Calculated properties

1. interstitial oxygen in amorphous indium gallium zinc oxide (In:Ga:Zn = 3:2:1), at a site where it rests at charge 0 as a peroxide ion, with O bonded to Ga at 1.89 Å, Ga at 2.06 Å, and O bonded to Ga at 2.08 Å, In at 2.15 Å, In at 2.34 Å: DD-PBE0 (remark: a learned potential made the glass; not checked against measurements, and a related check on crystals missed; one site in one model) transition level (0/2-) below Ec 1.03 eV, transition level (0/2-) above Ev 2.37 eV